With LAK, we obtain for A15 V$_3$Si (#223) a density of states within about 0.2 eV of the Fermi level of 1.344 states/eV per atom.